Simulation summary

1. BeNa2SiSe4 in I-4: PET-OMat-S (machine-learned potential) highest zone-centre vibration of the computed cell 476.5 cm⁻¹
2. Cs2GeF2BrCl3 in Fmm2: PET-MAD-S 1.6 (machine-learned potential) highest zone-centre vibration of the computed cell 575.9 cm⁻¹
3. K2I3Br in C2/m: MACE-MPA-0 (machine-learned potential) highest zone-centre vibration of the computed cell 169.9 cm⁻¹, energy of mixing from KBr2 and KI2 in the C2/m structure 54.55 meV/atom
4. Cu$_{2}$Pd$_{5}$NiMg$_{8}$ in P2/m, monoclinic: EAM (force field) highest zone-centre vibration of the computed cell 322.1 cm⁻¹
5. Sc$_{2}$La$_{2}$O$_{4}$SeS in Amm2, orthorhombic: SevenNet-0 (machine-learned potential) highest zone-centre vibration of the computed cell 597.1 cm⁻¹
6. BiY$_{4}$Te$_{2}$S in Imma, orthorhombic: SevenNet-0 (machine-learned potential) highest zone-centre vibration of the computed cell 182.1 cm⁻¹
7. V$_{2}$Ag$_{3}$LiK$_{2}$O$_{8}$ in P$\bar{4}$, tetragonal: MACE-MPA-0+D3(BJ) (machine-learned potential) (remark: doubtful: it relaxed to a cell whose proportions differ from the given one's by over 8%) highest zone-centre vibration of the computed cell 791.1 cm⁻¹, energy of mixing from KAg2VO4 and KLi2VO4 in the I-42m structure 7.045 meV/atom
8. Ni$_{2}$RuFe$_{5}$Co$_{8}$ in Fmm2, orthorhombic: SevenNet-l3i5 (machine-learned potential) highest zone-centre vibration of the computed cell 311.0 cm⁻¹, energy of mixing from Co4Fe3Ni and Co4Ru3Ni in the P-4m2 structure 11.75 meV/atom
9. Pd$_{2}$NiPt$_{3}$Ca$_{3}$Ge$_{6}$ in F222, orthorhombic: MACE-MPA-0 (machine-learned potential) highest zone-centre vibration of the computed cell 206.8 cm⁻¹
10. ReRa$_{2}$AgS$_{2}$O$_{4}$ in I4/mmm, tetragonal: PET-MAD-S 1.6 (machine-learned potential) highest zone-centre vibration of the computed cell 735.8 cm⁻¹
11. V$_{2}$Te$_{3}$ in R$\bar{3}$, rhombohedral: PET-OMat-S (machine-learned potential) (remark: not the ground state) highest zone-centre vibration of the computed cell 220.3 cm⁻¹
12. HfKBr$_{2}$Cl in Cmcm, orthorhombic: MACE-MPA-0 (machine-learned potential) highest zone-centre vibration of the computed cell 206.1 cm⁻¹
13. MoYAs$_{3}$ in P2$_{1}$/m, monoclinic: MACE-MPA-0 (machine-learned potential) highest zone-centre vibration of the computed cell 231.4 cm⁻¹
14. Sr3MnNi2O9 in P-3m1: PBEsol (remark: doubtful) highest zone-centre vibration of the computed cell 620.4 cm⁻¹
15. ordered BaPb$_{3}$Se$_{2.5}$S$_{1.5}$ in I4/mmm, tetragonal: SevenNet-0 (machine-learned potential) highest zone-centre vibration of the computed cell 181.7 cm⁻¹
16. As$_{4}$SeS$_{3}$Br$_{4}$ in Cm, monoclinic: PET-OMat-S+D3(BJ) (machine-learned potential) (remark: doubtful: it relaxed to a cell whose proportions differ from the given one's by over 8%) highest zone-centre vibration of the computed cell 325.9 cm⁻¹, energy of mixing from AsSBr and AsSeBr in the P21/m structure 1.299 meV/atom